formula  symmetry  case  observed  theory  remark  result
PtAg₂  #10  (001) surface, 12.3 Å slab  -  r²SCAN  -  density of states within about 0.2 eV of the Fermi level 0.352 states/eV per atom
Cu₃Sn  #194  -  Cu3Sn (ε): formation enthalpy -31 kJ/mol, or -0.081 eV/atom (298 K)  LDA  doubtful: it includes the strain energy of another functional's geometry  energy of formation 0.0 eV/atom